When BiIS (paraelectric phase I, Pnma) is measured, the density is 6.6 g/cm³.
Task: estimate the r2SCAN result for BiIS [Pnma].
Answer: density 5.67 g/cm³, energy above competing phases 11 meV/atom and cohesive energy 2.64 eV/atom

Task: estimate the a learned potential result for the potassium sodium sulfide K3NaS2 [Ibam] (pair: K Na).
Answer: cost of the cheapest exchange of two atoms by a learned potential 0.04 eV and height of the lowest other order in a small cell by a learned potential -4 meV per atom

Task: estimate the r2SCAN result for YbMgC3 [C2/m].
Answer: shear modulus 30 GPa and Young's modulus 80 GPa

Q: What does r2SCAN give for the lutetium selenide LuSe2 [P4/nmm]?
A: The formation energy is -1.6 eV/atom.